Within r²SCAN and r²SCAN+rVV10, InAlAs2 (R3m) is found to have an ε_∞ of 9.81, an ionic contribution to the dielectric constant of 2.39, an index of refraction (n) of 3.13, a birefringence δ of 0.021, an optical reflectivity at photon energies below E_g of 0.266 and an electronic polarizability α_e of 18.0 Å³ per formula unit. Ba2S3 (I41md) was studied in HSE06, where its ε_∞ equals 4.70, its index of refraction (n) equals 2.17, its birefringence δ equals 0.058, its optical reflectivity at photon energies below E_g equals 0.136 and its electronic polarizability α_e equals 18.8 Å³ per formula unit. C13H14Cl2CoN2 (Imm2) was studied in r²SCAN+rVV10 and HSE06, where its ε_∞ equals 3.04, its ionic contribution to the dielectric constant equals 0.79, its index of refraction (n) equals 1.74, its birefringence δ equals 0.168, its optical reflectivity at photon energies below E_g equals 0.073 and its electronic polarizability α_e equals 30.1 Å³ per formula unit. Within r2SCAN, NaLi2Sb (Fm-3m) is found to have an ε_∞ of 7.76, an ionic contribution to the dielectric constant of 7.52, an index of refraction (n) of 2.79, a birefringence δ of 0.000, an optical reflectivity at photon energies below E_g of 0.222 and an electronic polarizability α_e of 13.0 Å³ per formula unit. Within r²SCAN+U and HSE06, MgMn4O8 (Pc) is found to have an ε_∞ of 4.88, an ionic contribution to the dielectric constant of 6.40, an index of refraction (n) of 2.21, a birefringence δ of 0.194, an optical reflectivity at photon energies below E_g of 0.142 and an electronic polarizability α_e of 19.3 Å³ per formula unit. Within HSE06, CsYbCl3 (Pm-3m) is found to have an ε_∞ of 2.82, an index of refraction (n) of 1.68, a birefringence δ of 0.000, an optical reflectivity at photon energies below E_g of 0.064 and an electronic polarizability α_e of 13.9 Å³ per formula unit. Within r2SCAN, ZnBe3O4 (I-42m) is found to have an ε_∞ of 3.25, an ionic contribution to the dielectric constant of 4.72, an index of refraction (n) of 1.80, a birefringence δ of 0.004, an optical reflectivity at photon energies below E_g of 0.082 and an electronic polarizability α_e of 6.49 Å³ per formula unit. Mn2CrO4 (C2/c) was studied in HSE06, where its ε_∞ equals 4.67, its index of refraction (n) equals 2.16, its birefringence δ equals 0.158, its optical reflectivity at photon energies below E_g equals 0.135 and its electronic polarizability α_e equals 10.1 Å³ per formula unit. YMoN3 (P21/m) was studied in HSE06, where its ε_∞ equals 6.62, its index of refraction (n) equals 2.57, its birefringence δ equals 0.208, its optical reflectivity at photon energies below E_g equals 0.194 and its electronic polarizability α_e equals 11.9 Å³ per formula unit. MgInAlO4 (P4122) was studied in HSE06, where its ε_∞ equals 3.39, its index of refraction (n) equals 1.84, its birefringence δ equals 0.003, its optical reflectivity at photon energies below E_g equals 0.087 and its electronic polarizability α_e equals 8.00 Å³ per formula unit. Within HSE06, Na2S4O6·2H2O (C2) is found to have an ε_∞ of 2.47, an index of refraction (n) of 1.57, a birefringence δ of 0.132, an optical reflectivity at photon energies below E_g of 0.049 and an electronic polarizability α_e of 18.8 Å³ per formula unit. Within HSE06, β-plumbous oxide is found to have an ε_∞ of 5.91, an index of refraction (n) of 2.43, a birefringence δ of 0.142, an optical reflectivity at photon energies below E_g of 0.174 and an electronic polarizability α_e of 5.69 Å³ per formula unit. Experimentally, it has a refractive index of 2.61 (massicot, at 589 nm) and a size of the birefringence of 0.2 (massicot). TiRhAs (F-43m) was studied in r2SCAN, where its ε_∞ equals 17.0, its ionic contribution to the dielectric constant equals 7.73, its index of refraction (n) equals 4.12, its birefringence δ equals 0.000, its optical reflectivity at photon energies below E_g equals 0.371 and its electronic polarizability α_e equals 10.1 Å³ per formula unit. Within HSE06, CsFeMo2O8 (P-3m1) is found to have an ε_∞ of 3.15, an index of refraction (n) of 1.78, a birefringence δ of 0.105, an optical reflectivity at photon energies below E_g of 0.078 and an electronic polarizability α_e of 22.7 Å³ per formula unit. Within HSE06, orthorhombic niobium oxide phosphate (Pnma) is found to have an ε_∞ of 3.52, an index of refraction (n) of 1.88, a birefringence δ of 0.096, an optical reflectivity at photon energies below E_g of 0.093 and an electronic polarizability α_e of 11.2 Å³ per formula unit. Within r²SCAN and r²SCAN+rVV10, Cs3Y2I9 (P63/mmc) (remark: has imaginary modes) is found to have an ε_∞ of 3.58, an ionic contribution to the dielectric constant of 4.19, an index of refraction (n) of 1.89, a birefringence δ of 0.007, an optical reflectivity at photon energies below E_g of 0.095 and an electronic polarizability α_e of 70.4 Å³ per formula unit.